Relaxed structures from a DFT study of randomly placed Nb atoms on Al sites in RuAl (Pm-3m); 2.8 per 100 lattice sites, or 6% of the Al sites

They can include metastable forms, forms that only their symmetry keeps from distorting, and reference structures, such as a clean host or a free molecule. Many lattices were held, and may come from another functional. Learned potentials proposed many of the starting structures, and made any amorphous part.

A periodic cell (100 Al, 6 Nb and 106 Ru atoms), relaxed in PBEsol with the lattice free:
212
Lattice="-0.0017 -11.9532 5.9789 2.9873 -5.9771 -11.9596 14.9378 2.9904 2.9892" pbc="T T T"
Al 4.473 -7.47 -10.483
Ru 2.951 -8.995 -9.006
Ru 5.987 -8.999 -8.988
Ru 2.953 -5.953 -9
Ru 5.997 -5.952 -8.997
Ru 8.94 -5.994 -8.995
Ru 11.989 -5.998 -9.004
Al 4.454 -13.469 -7.499
Al 4.448 -10.481 -7.498
Al 7.482 -10.484 -7.491
Nb 4.467 -7.476 -7.523
Al 7.468 -7.475 -7.486
Al 10.479 -7.465 -7.504
Al 13.456 -7.486 -7.477
Al 4.465 -4.459 -7.505
Al 7.476 -4.457 -7.49
Nb 10.483 -4.464 -7.496
Al 13.464 -4.486 -7.476
Al 16.414 -4.478 -7.488
Ru 2.979 -14.942 -5.988
Ru 5.966 -14.934 -5.994
Ru 2.982 -11.956 -5.98
Ru 5.936 -11.975 -6.011
Ru 8.995 -11.99 -6.013
Ru 11.955 -11.954 -5.989
Ru 2.965 -8.986 -5.964
Ru 5.969 -8.998 -5.986
Ru 8.991 -8.966 -6.002
Ru 11.947 -8.963 -5.985
Ru 14.938 -8.973 -5.983
Ru 2.982 -5.972 -5.981
Ru 8.968 -5.969 -5.983
Ru 11.975 -6.002 -5.964
Ru 14.939 -5.989 -5.985
Ru 5.968 -5.926 -5.986
Ru 2.991 -2.972 -5.999
Ru 5.971 -2.998 -5.978
Ru 8.947 -2.966 -5.959
Ru 11.994 -2.97 -5.96
Ru 14.937 -2.985 -5.978
Al 4.476 -16.419 -4.499
Al 7.464 -16.412 -4.505
Al 4.462 -13.459 -4.488
Al 7.43 -13.445 -4.491
Al 10.477 -13.438 -4.488
Al 13.475 -13.406 -4.49
Al 4.458 -10.473 -4.474
Nb 7.49 -10.539 -4.468
Al 10.482 -10.47 -4.485
Al 13.442 -10.454 -4.488
Al 16.433 -10.455 -4.491
Al 4.467 -7.473 -4.481
Al 10.474 -7.473 -4.476
Al 13.461 -7.491 -4.468
Al 16.418 -7.483 -4.484
Nb 1.466 -4.465 -4.458
Al 4.471 -4.459 -4.471
Al 10.472 -4.468 -4.481
Al 13.447 -4.507 -4.49
Al 16.416 -4.492 -4.495
Al 7.476 -4.446 -4.454
Al 10.482 -1.502 -4.49
Al 13.457 -1.476 -4.476
Al 16.413 -1.48 -4.491
Nb 7.463 -7.424 -4.448
Ru 2.974 -14.942 -2.995
Ru 5.969 -14.935 -2.994
Ru 8.945 -14.904 -3.018
Ru 11.988 -14.916 -3.017
Ru 14.929 -14.929 -2.99
Ru 17.917 -14.932 -2.984
Ru 2.983 -11.956 -2.987
Ru 5.939 -11.975 -2.959
Ru 8.992 -11.989 -2.959
Ru 11.955 -11.955 -2.988
Ru 14.94 -11.936 -2.996
Ru 2.987 -8.964 -2.984
Ru 5.949 -8.966 -2.959
Ru 8.998 -8.968 -2.952
Ru 11.947 -8.965 -2.983
Ru 14.939 -8.972 -2.986
Ru 3.006 -5.992 -2.962
Ru 11.95 -5.974 -2.99
Ru 14.943 -5.979 -2.985
Ru 5.94 -5.944 -2.955
Ru 8.998 -5.943 -2.958
Ru 3 -2.957 -2.961
Ru 5.965 -2.977 -2.977
Ru 8.971 -2.977 -2.984
Ru 11.965 -2.989 -2.995
Ru 14.917 -3.005 -3.006
Al 4.47 -13.452 -1.489
Al 7.453 -13.45 -1.478
Al 10.484 -13.455 -1.472
Al 13.461 -13.429 -1.495
Al 16.406 -13.423 -1.516
Al 1.487 -10.463 -1.494
Al 4.453 -10.468 -1.467
Al 7.471 -10.469 -1.472
Al 10.479 -10.474 -1.47
Al 13.441 -10.46 -1.497
Al 16.43 -10.456 -1.492
Al 1.49 -7.484 -1.485
Al 4.469 -7.478 -1.452
Al 7.472 -7.462 -1.47
Al 10.481 -7.452 -1.474
Al 13.447 -7.469 -1.496
Al 16.415 -7.487 -1.475
Al 1.483 -4.477 -1.481
Al 4.468 -4.459 -1.462
Al 7.472 -4.465 -1.482
Al 10.483 -4.455 -1.473
Al 13.442 -4.492 -1.499
Al 16.42 -4.487 -1.482
Al 1.488 -1.477 -1.479
Al 4.481 -1.484 -1.47
Al 7.472 -1.498 -1.488
Al 10.476 -1.504 -1.493
Al 13.431 -1.489 -1.496
Ru 2.973 -11.959 0.003
Ru 8.964 -11.962 0.004
Ru 11.963 -11.957 0.004
Ru 5.967 -11.949 0.003
Ru 14.933 -11.941 0.001
Ru 2.973 -8.968 0.007
Ru 5.975 -8.967 0.002
Ru 8.969 -8.964 -0.003
Ru 11.953 -8.958 -0.006
Ru 14.929 -8.965 0
Ru 2.973 -5.972 -0.003
Ru 5.979 -5.974 -0.006
Ru 8.969 -5.966 -0.004
Ru 11.96 -5.969 0.001
Ru 14.934 -5.976 0.005
Ru 2.976 -2.992 0.005
Ru 5.979 -2.985 0.004
Ru 8.969 -2.982 0.004
Ru 11.971 -2.993 0.005
Ru 14.906 -3.009 0.032
Ru 2.988 0.005 0.006
Ru 5.957 -0.017 0.027
Ru 8.993 -0.023 0.025
Ru 11.957 0.001 0
Ru 14.904 0.032 0.029
Al 4.47 -13.457 1.476
Al 1.485 -13.434 1.498
Al 7.448 -13.439 1.5
Al 1.487 -10.464 1.494
Al 4.465 -10.461 1.485
Al 7.471 -10.461 1.485
Al 10.468 -10.463 1.477
Al 13.424 -10.436 1.478
Al 16.425 -10.446 1.483
Al 1.485 -7.468 1.491
Al 4.462 -7.452 1.475
Al 7.474 -7.463 1.477
Al 10.476 -7.452 1.469
Al 13.444 -7.469 1.494
Al 1.482 -4.497 1.483
Al 4.497 -4.502 1.478
Al 7.471 -4.482 1.493
Al 10.459 -4.483 1.491
Al 13.434 -4.506 1.516
Al 4.462 -1.527 1.486
Al 7.472 -1.513 1.498
Al 10.495 -1.527 1.491
Al 13.432 -1.491 1.512
Al 10.484 1.498 1.49
Al 13.422 1.519 1.518
Ru 2.986 -11.956 2.989
Ru 5.944 -11.971 2.971
Ru 8.992 -11.976 2.968
Ru 11.951 -11.945 2.989
Ru 14.908 -11.916 2.97
Ru 2.98 -8.968 2.98
Ru 11.942 -8.958 2.984
Ru 14.931 -8.966 2.986
Ru 5.95 -8.942 2.959
Ru 8.997 -8.945 2.957
Ru 2.977 -5.975 2.985
Ru 5.982 -5.99 2.985
Ru 8.975 -5.985 2.977
Ru 11.949 -5.979 2.992
Ru 14.935 -5.983 2.995
Ru 5.973 -2.994 2.993
Ru 8.972 -2.989 2.985
Ru 11.951 -3.006 2.99
Ru 14.931 -2.995 2.981
Ru 11.945 -0.003 2.991
Ru 14.93 0.004 2.989
Al 1.487 -10.466 4.484
Al 4.47 -10.452 4.484
Nb 7.473 -10.46 4.473
Al 10.467 -10.459 4.485
Al 13.428 -10.439 4.486
Al 4.462 -7.469 4.463
Al 7.497 -7.482 4.457
Al 10.47 -7.46 4.483
Al 13.441 -7.477 4.482
Al 7.493 -4.494 4.457
Al 10.453 -4.484 4.482
Al 13.444 -4.486 4.48
Al 13.423 -1.514 4.46
Ru 11.946 -8.956 5.977
Ru 14.932 -8.965 5.979
Ru 5.958 -8.929 5.989
Ru 8.995 -8.94 5.998
Ru 11.957 -5.967 5.971
Ru 14.931 -5.984 5.969
Ru 14.925 -2.99 5.968
Al 7.473 -10.452 7.467
Al 13.441 -7.469 7.472

A periodic cell (100 Al, 6 Nb and 106 Ru atoms), relaxed in PBEsol with the lattice free:
212
Lattice="-2.9904 5.9785 -11.9516 2.9899 -11.9557 -5.9751 -14.9451 -2.9874 -0.0009" pbc="T T T"
Al -4.477 -4.462 -16.453
Al -13.441 -7.474 -16.432
Al -10.48 -7.475 -16.448
Al -7.474 -7.472 -16.446
Al -4.479 -7.487 -16.442
Al -7.477 -4.465 -16.448
Nb -1.491 -4.482 -16.432
Ru -9.003 -8.993 -14.975
Ru -5.958 -5.955 -14.964
Ru -9.004 -5.946 -14.977
Ru -11.953 -8.972 -14.949
Ru -11.952 -5.963 -14.949
Ru -3.014 -5.999 -14.914
Ru 0.026 -5.999 -14.914
Ru -14.916 -5.943 -14.923
Ru -14.943 -2.989 -14.939
Ru -11.96 -2.976 -14.941
Ru -8.976 -2.98 -14.948
Ru -5.981 -2.977 -14.949
Ru -3.011 -2.953 -14.923
Al -13.415 -7.451 -13.462
Al -10.476 -7.47 -13.452
Nb -7.499 -7.471 -13.47
Al -1.481 -7.491 -13.453
Al -7.494 -4.453 -13.472
Al -1.482 -4.46 -13.461
Al -4.5 -4.45 -13.464
Al -13.426 -10.464 -13.44
Al -10.478 -10.466 -13.445
Al -4.5 -7.492 -13.446
Al -13.432 -4.461 -13.43
Al -10.475 -4.463 -13.449
Al -16.445 -1.501 -13.448
Al -13.453 -1.498 -13.443
Al -10.461 -1.496 -13.442
Al -7.476 -1.495 -13.446
Al -4.502 -1.483 -13.428
Al -1.493 -1.484 -13.436
Al -7.475 1.491 -13.444
Al -4.481 1.493 -13.444
Ru -5.989 -9.026 -11.953
Ru -2.987 -9.004 -11.968
Ru 0.043 -8.998 -11.975
Ru -14.938 -5.978 -11.963
Ru -11.951 -5.975 -11.958
Ru -2.989 -5.952 -11.984
Ru -5.988 -5.924 -11.961
Ru 0.034 -5.944 -11.984
Ru -8.973 -2.987 -11.952
Ru -2.99 -2.994 -11.967
Ru -14.949 -0.008 -11.961
Ru -11.961 -0.001 -11.96
Ru -8.965 -0.002 -11.958
Ru -2.989 0 -11.955
Ru -14.952 2.99 -11.965
Ru -11.966 2.997 -11.961
Ru -8.965 2.995 -11.96
Ru -5.975 2.994 -11.964
Ru -2.984 2.997 -11.965
Ru -11.951 -8.968 -11.947
Ru -8.995 -8.99 -11.932
Ru -8.991 -5.955 -11.942
Ru -14.948 -2.987 -11.948
Ru -11.959 -2.979 -11.948
Ru -5.987 -2.992 -11.947
Ru -5.976 0.001 -11.949
Al -13.435 -7.453 -10.46
Nb -1.423 -7.467 -10.461
Al -13.45 -4.495 -10.472
Al -10.479 -4.496 -10.472
Al -7.49 -4.471 -10.458
Al -4.46 -4.465 -10.463
Al -1.483 -4.462 -10.459
Al -13.454 -1.493 -10.468
Al -10.463 -1.49 -10.479
Al -7.477 -1.497 -10.465
Al -4.472 -1.501 -10.47
Al -1.511 -1.52 -10.48
Al -16.443 1.498 -10.478
Al -13.475 1.487 -10.496
Al -10.466 1.515 -10.511
Al -7.456 1.494 -10.489
Al -4.461 1.515 -10.478
Al -1.506 1.494 -10.473
Al -4.482 4.472 -10.457
Al -10.479 -10.466 -10.425
Al -4.476 -10.483 -10.422
Al -13.439 -10.44 -10.435
Al -7.491 -10.448 -10.409
Al -10.476 -7.467 -10.449
Al -7.495 -7.466 -10.45
Nb -4.535 -7.474 -10.44
Ru -11.962 -11.961 -8.955
Ru -8.974 -11.958 -8.959
Ru -5.983 -11.954 -8.955
Ru -11.96 -8.952 -8.956
Ru -8.97 -8.953 -8.956
Ru -14.941 -5.974 -8.962
Ru -11.959 -5.969 -8.961
Ru -8.968 -5.972 -8.963
Ru -14.966 -3.019 -8.996
Ru -11.938 -3.011 -8.987
Ru -8.999 -3.006 -8.983
Ru -5.96 -3.011 -8.98
Ru -2.99 -2.993 -8.957
Ru -14.967 0.016 -8.992
Ru -11.942 0.025 -8.999
Ru -8.994 0.026 -9
Ru -5.95 0.017 -8.996
Ru -2.984 -0.01 -8.977
Ru -8.955 2.962 -8.991
Ru -5.978 2.984 -8.963
Ru -2.975 2.993 -8.966
Ru -6.002 -8.989 -8.923
Ru -2.984 -8.99 -8.928
Ru 0.036 -8.989 -8.92
Ru -6.006 -5.939 -8.935
Ru -2.985 -5.943 -8.935
Ru 0.03 -5.935 -8.929
Al -10.451 -13.452 -7.48
Al -1.489 -10.485 -7.455
Al 1.521 -10.487 -7.457
Al -13.43 -10.442 -7.464
Al -10.451 -10.441 -7.486
Al -10.465 -7.459 -7.468
Al -7.487 -7.464 -7.455
Al -1.501 -7.448 -7.467
Al -13.449 -4.49 -7.468
Al -10.463 -4.501 -7.466
Nb -13.453 -1.499 -7.468
Al -10.465 -1.491 -7.471
Nb -7.47 -1.49 -7.465
Al -4.473 -1.494 -7.467
Al -1.502 -1.509 -7.469
Al -10.488 1.487 -7.494
Al -7.473 1.474 -7.496
Al -4.459 1.484 -7.496
Al -1.486 1.466 -7.493
Al -7.497 -10.479 -7.446
Al -4.491 -10.487 -7.442
Al -4.493 -7.463 -7.449
Al -13.428 -7.445 -7.441
Al -7.499 -4.469 -7.445
Al -4.485 -4.467 -7.444
Al -1.483 -4.454 -7.441
Ru -8.981 -11.957 -5.973
Ru -5.985 -11.961 -5.965
Ru -2.983 -11.961 -5.967
Ru -0.013 -11.986 -5.995
Ru -11.923 -11.932 -5.996
Ru -11.951 -8.962 -5.971
Ru -8.976 -8.954 -5.978
Ru -5.983 -8.961 -5.982
Ru -2.985 -8.961 -5.987
Ru -0.012 -8.94 -6.006
Ru -11.951 -5.969 -5.962
Ru -8.971 -5.977 -5.965
Ru -5.982 -5.969 -5.973
Ru -2.988 -5.973 -5.976
Ru 0.004 -5.976 -5.975
Ru -14.966 -3.02 -5.953
Ru -2.993 -2.987 -5.963
Ru 0.003 -2.979 -5.961
Ru -14.97 0.012 -5.951
Ru -11.938 0.025 -5.951
Ru -8.996 0.032 -5.95
Ru -5.952 0.03 -5.954
Ru -2.984 -0.001 -5.975
Ru -11.929 -3.016 -5.946
Ru -9 -3.007 -5.942
Ru -5.958 -3.008 -5.939
Al -10.45 -10.442 -4.484
Al -7.495 -10.434 -4.506
Al -13.451 -7.473 -4.48
Al -10.462 -7.472 -4.48
Al -7.473 -7.468 -4.486
Al -4.484 -7.471 -4.486
Al -1.502 -7.461 -4.486
Al 1.499 -7.461 -4.483
Al -13.447 -4.493 -4.465
Al -7.478 -4.497 -4.468
Al -4.467 -4.505 -4.462
Al -1.492 -4.488 -4.479
Al -13.451 -1.497 -4.473
Al -10.465 -1.487 -4.456
Al -7.475 -1.488 -4.472
Al -4.472 -1.493 -4.468
Al -1.513 -1.51 -4.459
Al -4.449 1.493 -4.459
Al -1.49 1.476 -4.467
Al -10.458 -4.515 -4.439
Ru -11.955 -5.994 -2.984
Ru -8.962 -5.988 -2.977
Ru -5.979 -5.984 -2.984
Ru -2.987 -5.982 -2.981
Ru -0.002 -5.983 -2.986
Ru -14.938 -2.997 -2.989
Ru -11.955 -2.991 -2.988
Ru -8.964 -2.991 -2.985
Ru -5.984 -2.997 -2.996
Ru -2.99 -3.001 -2.984
Ru 0.001 -3 -2.99
Ru -5.972 0.001 -2.985
Ru -2.983 -0.004 -2.976
Al -13.431 -4.502 -1.517
Al -10.462 -4.486 -1.497
Al -7.472 -4.483 -1.493
Al -10.467 -1.49 -1.496
Al -7.474 -1.49 -1.497
Al -4.499 -1.512 -1.512
Al -1.489 -1.509 -1.507
Ru -14.917 -3.016 -0.026

A periodic cell (100 Al, 6 Nb and 106 Ru atoms), relaxed in PBEsol with the lattice free:
212
Lattice="-0.0003 -5.9773 11.9498 -8.9721 8.9738 5.9791 -11.9651 -8.9748 -2.9914" pbc="T T T"
Al -13.459 -7.478 -1.493
Al -10.489 -7.495 -1.481
Ru -11.972 -8.976 0.004
Ru -14.963 -5.981 0
Ru -11.97 -5.989 0.008
Ru -8.99 -6.008 0.024
Ru -8.994 -2.966 0.032
Ru -5.951 -2.965 0.029
Al -13.468 -7.467 1.481
Al -10.471 -7.48 1.491
Al -16.457 -4.482 1.49
Al -13.467 -4.485 1.491
Al -10.479 -4.484 1.505
Al -7.474 -4.485 1.508
Al -4.47 -4.488 1.504
Al -13.453 -1.505 1.493
Al -10.487 -1.473 1.511
Al -7.476 -1.481 1.508
Al -4.463 -1.477 1.515
Al -1.492 -1.493 1.499
Al -4.484 1.498 1.5
Ru -11.956 -8.955 2.957
Ru -8.979 -8.976 2.978
Ru -14.971 -5.983 2.978
Ru -11.972 -5.983 2.98
Ru -8.971 -5.981 2.978
Ru -5.979 -5.987 2.975
Ru -17.957 -2.986 2.983
Ru -14.962 -2.985 2.983
Ru -11.972 -2.985 2.985
Ru -8.97 -2.978 2.979
Ru -5.976 -2.982 2.974
Ru -2.984 -2.988 2.985
Ru -17.971 -0.031 3.014
Ru -14.933 -0.024 3.006
Ru -11.971 0.007 2.998
Ru -8.972 0.009 2.995
Ru -5.98 0.007 2.986
Ru -2.989 0.006 2.996
Ru -8.972 2.997 2.987
Ru -5.987 2.999 2.987
Al -10.477 -10.483 4.428
Al -13.481 -4.489 4.448
Al -10.469 -4.462 4.431
Al -7.46 -4.49 4.444
Al -4.487 -4.484 4.438
Nb -13.472 -10.486 4.462
Al -13.468 -7.466 4.466
Al -10.465 -7.464 4.454
Al -7.481 -7.479 4.464
Al -16.471 -4.467 4.459
Al -19.463 -1.515 4.502
Al -16.451 -1.509 4.494
Al -13.455 -1.512 4.491
Al -10.467 -1.491 4.47
Al -7.465 -1.492 4.468
Al -4.497 -1.493 4.468
Al -1.499 -1.496 4.468
Al -16.448 1.481 4.493
Al -13.456 1.503 4.479
Al -10.468 1.508 4.473
Al -7.464 1.516 4.465
Al -4.506 1.515 4.464
Al -13.419 4.489 4.515
Al -10.467 4.486 4.486
Al -7.482 4.492 4.482
Ru -9.004 -8.989 5.947
Ru -14.987 -5.96 5.948
Ru -5.957 -5.951 5.947
Ru -11.947 -5.948 5.943
Ru -8.994 -5.941 5.941
Ru -8.944 -3.012 5.948
Ru -3.017 -3.016 5.942
Ru -8.944 0.028 5.95
Ru -3.022 0.023 5.949
Ru -11.944 -11.989 5.985
Ru -15.011 -8.972 5.971
Ru -11.922 -8.972 5.963
Ru -17.948 -2.993 5.972
Ru -14.956 -2.998 5.97
Ru -11.984 -3.017 5.951
Ru -5.983 -2.995 5.964
Ru -17.947 -0.004 5.973
Ru -14.948 -0.002 5.974
Ru -11.98 0.023 5.956
Ru -5.985 0.005 5.968
Ru -14.927 2.97 6.005
Ru -11.956 2.986 5.983
Ru -8.97 2.993 5.975
Ru -5.987 3.001 5.97
Ru -11.954 5.986 5.99
Ru -8.976 5.978 5.979
Ru -8.974 8.963 5.987
Al -13.458 -10.479 7.477
Al -10.48 -10.477 7.466
Al -16.478 -7.463 7.485
Nb -13.469 -7.462 7.477
Nb -7.472 -7.454 7.451
Al -4.458 -7.457 7.451
Al -10.468 -7.441 7.465
Al -16.46 -4.475 7.467
Al -13.473 -4.482 7.469
Al -10.465 -4.476 7.468
Al -7.464 -4.478 7.47
Al -4.487 -4.482 7.467
Al -1.497 -4.5 7.467
Al -19.437 -1.499 7.455
Al -16.45 -1.498 7.469
Al -13.467 -1.498 7.469
Nb -10.458 -1.494 7.468
Al -7.463 -1.492 7.469
Al -4.515 -1.511 7.452
Al -16.448 1.479 7.48
Al -13.45 1.485 7.486
Al -10.459 1.506 7.47
Al -7.462 1.507 7.468
Al -4.508 1.504 7.457
Al -10.465 4.484 7.475
Al -7.479 4.487 7.473
Ru -11.961 -11.97 8.963
Ru -9.022 -11.969 8.968
Ru -14.98 -8.997 8.982
Ru -11.938 -8.992 8.979
Ru -9.022 -8.969 8.97
Ru -5.927 -8.967 8.966
Ru -17.944 -5.979 8.971
Ru -14.983 -5.96 8.993
Ru -5.954 -5.961 8.985
Ru -2.993 -5.972 8.966
Ru -11.941 -5.945 8.988
Ru -8.989 -5.949 8.989
Ru -17.952 -2.997 8.953
Ru -14.953 -2.996 8.965
Ru -11.978 -3.015 8.98
Ru -8.942 -3.013 8.991
Ru -5.981 -2.996 8.971
Ru -3.016 -3.011 8.986
Ru -14.948 -0.001 8.964
Ru -11.974 0.024 8.984
Ru -8.942 0.028 8.988
Ru -5.98 0.005 8.966
Ru -11.957 2.986 8.962
Ru -8.967 2.986 8.961
Ru -5.974 2.993 8.958
Ru -8.976 5.974 8.969
Al -19.448 -4.498 10.442
Al -16.452 -1.494 10.433
Al -13.438 -1.494 10.436
Al -10.468 4.474 10.444
Al -7.46 4.467 10.441
Al -13.459 -10.475 10.47
Al -10.491 -10.481 10.502
Nb -7.473 -10.461 10.482
Al -16.465 -7.49 10.456
Al -13.442 -7.495 10.451
Al -10.475 -7.461 10.479
Al -7.475 -7.459 10.469
Al -4.463 -7.465 10.47
Al -16.471 -4.466 10.461
Al -13.464 -4.49 10.474
Al -10.465 -4.461 10.503
Al -7.457 -4.488 10.492
Al -4.484 -4.484 10.497
Al -1.495 -4.495 10.469
Al -10.463 -1.494 10.469
Al -7.464 -1.493 10.469
Al -4.505 -1.502 10.469
Al -13.46 1.513 10.461
Al -10.466 1.509 10.468
Al -7.46 1.514 10.475
Ru -14.96 -8.97 11.944
Ru -17.976 -6.013 11.924
Ru -14.939 -6.011 11.923
Ru -17.982 -2.974 11.932
Ru -14.934 -2.966 11.93
Ru -14.929 -0.015 11.928
Ru -11.958 0.005 11.945
Ru -8.974 0.003 11.947
Ru -11.965 3.007 11.946
Ru -8.973 2.995 11.948
Ru -8.956 5.953 11.917
Ru -11.964 -8.968 11.957
Ru -11.967 -5.981 11.95
Ru -8.971 -5.977 11.961
Ru -5.972 -5.984 11.962
Ru -2.986 -5.977 11.958
Ru -11.963 -2.981 11.952
Ru -8.966 -2.982 11.96
Ru -5.983 -2.984 11.964
Ru -2.989 -2.984 11.957
Ru -5.982 -0.001 11.957
Al -16.455 -7.491 13.441
Al -19.457 -4.522 13.447
Nb -16.453 -4.505 13.432
Al -13.438 -4.495 13.428
Al -10.469 -4.478 13.447
Al -7.477 -4.481 13.447
Al -16.455 -1.489 13.432
Al -13.433 -1.488 13.435
Al -10.471 -1.489 13.446
Al -7.481 -1.486 13.445
Al -10.47 1.498 13.441
Al -7.497 1.482 13.43
Al -4.501 -1.503 13.462
Ru -14.906 -2.983 14.939
Ru -11.965 -2.984 14.938
Ru -11.962 0.008 14.942
Ru -8.978 0.002 14.94
Ru -5.991 0.006 14.943
Ru -8.975 2.988 14.937
Al -10.469 1.502 16.434
Al -7.495 1.489 16.434
